First-principles data

Calculations on the gas-phase reaction BiI2 → BiI + I with a collision-limit estimate on PBE0-D3(BJ) (remark: not checked against measurements; spin-orbit coupling is treated only roughly) yield a log10 of the upper limit to the high-pressure-limit rate constant (s⁻¹) at 200 °C of -3.1, a log10 of the upper limit to the high-pressure-limit rate constant (s⁻¹) at 300 °C of 0.1 and a log10 of the upper limit to the high-pressure-limit rate constant (s⁻¹) at 400 °C of 2.3.
With RPBE ΔSCF on r2SCAN+rVV10 geometries, we obtain for a surface Rh atom (bonded to 9 Rh, and to Cl and Hf of the adsorbate; 0.1 Å above the adsorbate-free surface's top heavy atom; one of 2 alike) beside the adsorbed product of the step HfCl4 → HfCl3* + Cl* on clean Rh(111) surface (coverage 1.01 per nm²) (remark: its lab check passed, but had no case like this; the product may have lower forms) a Rh 3d5/2 core-electron binding energy (CEBE) from E$_{F}$ on a scale anchored to one measured line of 306.91 eV and a ΔE$_{B}$(Rh 3d5/2) relative to the substrate line of -0.31 eV.
With transition-state theory on ωB97M-V//r2SCAN+rVV10, we obtain for the reaction O-H* + SiMe2(nOct)(NMe2) → O-SiMe2(nOct)* + HNMe2 (SiMe2(nOct)(NMe2) = (dimethylamino)dimethyl(octyl)silane) on methylated amorphous SiO2 (a model of SiOCH), with 2.8 Si-CH3 and 1.4 OH per nm² (2.90 nm² cell, gas at 10 Pa) (remark: r2SCAN+rVV10 missed its lab check on sticking probabilities; one patch of a glass that a learned potential made; the slab may have a lower form) an Arrhenius activation energy E$_{a}$ with the adsorbed state as initial state, T = 250 °C of 0.65 eV, a log k (base 10, k in s⁻¹) for the surface reaction from the adsorbed state at 250 °C of 5.4, a log10 of the backward rate constant (s⁻¹) at 250 °C of -0.8 and a log10 of the reactive uptake coefficient at 250 °C of -5.2.
With ωB97M-V//ωB97X-D3(BJ), we obtain for the gas-phase dissociative ionization e⁻ + ZrCl3(dmp) → ZrCl3 + dmp⁺ (rearranged) + 2 e⁻ (dmp: 3-dimethylaminopropyl) (remark: not checked against measurements) a thermodynamic threshold (T = 0 K) of 8.71 eV.
Calculations on the reaction Ti(C6H6)2(g) + 1/2 [Al(N(CH3)2)3]2(g) + 33/2 H2(g) → TiAl(s) + 3 CH3NCH2(g) + 12 CH4(g) with rev-vdW-DF2 (remark: this method missed its lab check, putting depositions too far uphill) yield a reaction energy from total electronic energies of -8.14 eV, a free energy change of the reaction at 200 °C, 1 bar of each gas of -5.64 eV, a free energy change of the reaction at 300 °C, 1 bar of each gas of -5.58 eV and a free energy change of the reaction at 400 °C, 1 bar of each gas of -5.46 eV.
Calculations on Chevrel-phase TlMo$_{6}$S$_{8}$ (r2SCAN structure) with GGA-PBEsol yield a ballistic conductance per unit area across the (0001) plane of 0.181 ×10¹⁵ S/m², a ballistic conductance per unit area across the (10$\bar{1}$0) plane of 0.198 ×10¹⁵ S/m², a ballistic conductance per unit area across the (11$\bar{2}$0) plane of 0.195 ×10¹⁵ S/m² and a ballistic conductance per unit area across the (10$\bar{1}$1) plane of 0.195 ×10¹⁵ S/m².
Calculations on an O atom (bonded to 1 In and 3 Ga; 3.76 Å from the defect) at an O vacancy holding one H (charge +1; as H on metal; the missing O was bonded to 1 In, 1 Ga and 1 Zn; nearest metals Ga at 2.0 Å, In at 2.1 Å, Zn at 2.7 Å, In at 3.1 Å and Ga at 3.4 Å) in amorphous InGaZnO4 (cooled at 270 K/ps) with HSE06 on r2SCAN geometries (remark: such values missed their lab check; a learned potential made the glass) yield a ¹⁷O C_Q of 2.29 MHz.
With HSE06-D3//r2SCAN+rVV10, we obtain for adsorbed HfI$_{4}$ on unpassivated Ge(100) with a p(2×2) buckled-dimer reconstruction (coverage 0.78 per nm², intact) (remark: the same calculation in r2SCAN+rVV10 missed its lab check) an adsorption energy (negative if bound) of -2.41 eV.
Calculations on the reaction C4H10O3P* + H* → BuPO3H2 at a full inhibitor layer of butylphosphonic acid (bound by BuPO3H2 + OH* → PC4H10O3* + H2O; 3.3 per nm²) on a-HfO$_{2}$ with an OH site density of 6.7 sites/nm² (1.19 nm² cell) with transition-state theory on optB88-vdW//r2SCAN+rVV10 (remark: r2SCAN+rVV10 missed its lab check on layers' densities and losses; an unconfirmed saddle; one patch of a glass that a learned potential made; other bonds change too; the loss may only thin the layer; with estimated vibrations) yield a log10 of the net rate per site in s⁻¹ at 150 °C, ignoring competing reactions of -24.6, a log10 of the net rate per site in s⁻¹ at 250 °C, ignoring competing reactions of -15.8, a log10 of the net rate per site in s⁻¹ at 350 °C, ignoring competing reactions of -9.9 and a log10 of the net rate per site in s⁻¹ at 450 °C, ignoring competing reactions of -5.7.
With rev-vdW-DF2, we obtain for the reaction H2* → 2 H* on Mo(110) precovered with 7.1 CO per nm² (1.12 nm² cell) (remark: this method missed its lab check on clean surfaces' barriers) an activation energy from the adsorbed reactant of 0.14 eV, a reverse barrier referenced to the products adsorbed separately of 0.99 eV, an E$_{a}$,app (from the gas-phase reactant) of -0.08 eV and a transition-state destabilisation relative to the clean surface, both energies referenced to the gas (positive = less stable) of 0.25 eV.
With RPBE//rev-vdW-DF2, we obtain for the reaction step from RuCl2(CO)3* and Zn(C2H5)* to Zn(C2H5)Cl* and RuCl(CO)3* on the Ru(0001) facet (remark: only an estimate, as no saddle converged; a reactant or product has no intact minimum) a transition-state energy relative to the separately adsorbed reactants of 1.22 eV.
With DD-PBE0 on HSE06 geometries, we obtain for the complex formed by substitutional F on the C site and substitutional N on the C site in 4H-SiC (4H polytype, charge +1, spin 1/2, on the hexagonal site of C and the quasi-cubic site of C, about C1 symmetry, nucleus: C with 4 Si at 1.88 Å, 4.93 Å from the atom with the most spin) (remark: this charge is never the stable one) an A$_{iso}$(¹³C) of 31.9 MHz, a b(¹³C) (where A∥ = a + 2b) of 2.87 MHz and a local spin population from Voronoi analysis of 0.034 electrons.
Calculations on an O atom (bonded to 4 In; 3.48 Å from the defect) at an O vacancy (charge +2; the missing O was bonded to 3 In; nearest metals In at 2.5 Å, In at 2.7 Å, In at 2.8 Å, In at 2.9 Å and In at 3.6 Å) in amorphous In2O3 with r2SCAN meta-GGA (remark: not checked against measurements; a learned potential made the glass; without the cell's charged background, about 0.2 eV higher per unit of positive charge; with the core hole its sign may differ) yield an initial-state O 1s binding energy relative to the average for oxygen in the defect-free film of 0.15 eV and an initial-state O 1s core-level shift (CLS) from the same atom's binding energy in the pristine structure of 0.08 eV.
With r2SCAN meta-GGA, we obtain for a single Mo atom inserted into the a-Si:H network at 10 at.% H (charge +2, mean over cells' lowest sites) (remark: a learned potential made the glass; charge or spin leaves the guest in some cells) a total magnetization of 0 μB.
With r2SCAN meta-GGA, we obtain for H migration by the interstitial mechanism in Si2N2O [Cmc21] (path: the lowest for long-range travel along one line, charge -1) (remark: a rival form or path lies close; not checked against measurements) a migration energy E$_{m}$ at ΔV/V$_{0}$ = -1.5% (hydrostatic) of 0.885 eV, a migration energy E$_{m}$ at ΔV/V$_{0}$ = +1.5% (hydrostatic) of 0.986 eV, an activation energy for migration under -2% biaxial strain in the (001) plane of 0.831 eV, an activation energy for migration under +2% biaxial strain in the (001) plane of 1.140 eV, an E$_{m}$ under [100] uniaxial stress at -1% strain of 0.865 eV and an E$_{m}$ under [100] uniaxial stress at +1% strain of 1.001 eV.
Calculations on the Mg interstitial in α-AlF$_{3}$ with HSE06 hybrid DFT (remark: a further charge may be stable; a lower state may be missing; this method missed its lab check) yield a max. stable charge state q of 2 e.
With r2SCAN on HSE06 geometries, we obtain for interstitial Cu in alpha-Al2O3 [R-3c] (charge +2, spin 1/2, about Ci symmetry, nucleus: Cu with 6 O at 1.93 to 2.06 Å and 2 Al at 2.25 Å, part of the defect and with the most spin) (remark: transition-metal guests' couplings missed their lab check; the orbital term is left out, and may be large) a ⁶³Cu anisotropic hyperfine constant b (A∥ = a + 2b) of -249 MHz.
With transition-state theory on RPBE//r2SCAN+rVV10, we obtain for the reaction GaCH3(g) + H* → GaH(CH3)* (insertion in a surface bond) at a surface Si atom on hydrogen-passivated silicon (110) surface (1.25 nm² cell) (remark: not checked against measurements) a log10 reaction rate (s⁻¹ per free site, from the gas, 1 Torr, 400 °C) of -5.1, a log10 reaction rate (s⁻¹ per free site, from the gas, 1 Torr, 600 °C) of -3.4, a log10 reaction rate (s⁻¹ per free site, from the gas, 1 Torr, 800 °C) of -2.2 and a log10 reaction rate (s⁻¹ per free site, from the gas, 1 Torr, 1000 °C) of -1.4.
With scalar-relativistic r2SCAN, we obtain for an isolated neutral Kr–Rb atom pair (lowest electronic state found, relative to the separate atoms) (remark: not checked against measurements) an interatomic potential at 3.5 Å of 0.067 eV and an interatomic potential at 3.75 Å of 0.035 eV.
With r2SCAN+rVV10//rev-vdW-DF2, we obtain for the surface reaction CH$_{3}$CH_ads → CH$_{3}$_ads + CH_ads at the Al-terminated (001) surface of θ-CuAl$_{2}$ (remark: the same calculation in rev-vdW-DF2 missed its lab check) an activation energy from the adsorbed reactant of 1.71 eV.
Calculations on formation of cyclo[CH$_{2}$CH$_{2}$CHCHCH]* and H* from cyclo[CH$_{2}$CH$_{2}$CH$_{2}$CHCH]* on the Cu(111) facet with harmonic transition-state theory on optB88-vdW//rev-vdW-DF2 (remark: the same calculation in rev-vdW-DF2 missed its lab check on barriers) yield a log10 of the forward rate coefficient in s⁻¹ at 200 °C of 1.0, a log10 of the forward rate coefficient in s⁻¹ at 300 °C of 3.1, a log10 of the forward rate coefficient in s⁻¹ at 400 °C of 4.6, a log10 of the reverse rate coefficient in s⁻¹ per surface site at 300 °C, for unit coverages of the reacting species of 8.8 and a base-10 logarithm of the reactive sticking coefficient at 300 °C of -8.0.
Calculations on Ge–O bond cleavage in GeF$_{3}$-OGe(OH)$_{3}$ (a cluster model of GeO$_{2}$) by H$_{2}$O$_{2}$ in aqueous solution with the reagent's O–O bond left intact (3 further explicit waters, etchant at 1 mol/L, associative path) with ωB97M-V/SMD//B3LYP-D4 (remark: this method missed its lab check) yield a ΔE‡_elec(gas) contribution to ΔG‡ (25 °C) of 47.3 kJ/mol, a continuum solvation contribution to ΔG‡ at 25 °C of -7.7 kJ/mol, a vibrational zero-point term in the activation Gibbs energy at T = 25 °C of 1.5 kJ/mol, a ΔH‡_thermal (25 °C, excl. ZPE) of -3.3 kJ/mol and a ΔG‡ − ΔH‡ at 25 °C (entropic term, −TΔS‡) of 5.6 kJ/mol.
Calculations on a C atom (bonded to 2 H, C and Zn, and to Ru of the surface; one of 2 alike) of intact adsorbed ZnEt2 on clean RuAl(110) surface (coverage 1.00 per nm²) with r2SCAN ΔSCF on r2SCAN+rVV10 geometries (remark: its lab check passed, but had no case like this; at best metastable, as a reacted form is lower) yield a C 1s core-electron binding energy (CEBE) from E$_{F}$ on a scale anchored to one measured line of 283.62 eV.
With ωB97M-V//PBE0-D3(BJ), we obtain for gaseous Ru(CO)4(NCMe) (NCMe: acetonitrile) a ground-state spin multiplicity (2S+1) of 1.